DFT results

## rhombohedral Hf₂FeAl₃ (R3̄m)
r2SCAN+SOC results
Hf orbital moment for magnetization along the c axis: -0.029 μ_B
Hf orbital moment for magnetization along the a axis: -0.034 μ_B

## cubic BaZn₃Sn₄O₁₂ (Im3̄), Ba_Zn center, under the most favorable growth conditions for the defect
r2SCAN with HSE06 band edges results
formation energy with the Fermi level at midgap: 2.19 eV

## double perovskite Ca₂FeMoO₆
r2SCAN+U results
average Bader charge of Ca: 1.61 e
average Bader charge of Fe: 1.91 e
average Bader charge of Mo: 2.65 e
average Bader charge of O: -1.30 e

## Mn6FePt (P4/mmm)
r2SCAN+SOC results
magnetic anisotropy constant K: 1.06 MJ/m³
MCA energy: 0.11 meV per magnetic atom
anisotropy field: 2.6 T
κ (magnetic hardness): 1.13
theoretical maximum energy product: 209 kJ/m³

## hexagonal Y₃Mg₃IrZn₂ (P6̄2m)
r2SCAN results
principal EFG component Vzz at the Ir site: 1.61 ×10²¹ V/m²
Ir quadrupolar asymmetry parameter ηQ: 0.00
Ir quadrupolar coupling constant CQ (absolute value): 31.7 MHz
maximum iridium nuclear quadrupole resonance (NQR) frequency: 15.8 MHz

## Be2TeSe (I-42d)
r2SCAN results
remark: signs depend on the cell's orientation
EO coefficient r63: -0.33 pm/V
EO coefficient r41: -0.31 pm/V

## trigonal Ba₆CuAg (P3̄1c)
r2SCAN results
net magnetic moment μ: 0.08 μB/atom

## rhombohedral Ba₈Pd₃Au (R3̄m)
r2SCAN+rVV10 results
Au quadrupolar coupling constant CQ (absolute value): 81.9 MHz
maximum gold nuclear quadrupole resonance (NQR) frequency: 41.0 MHz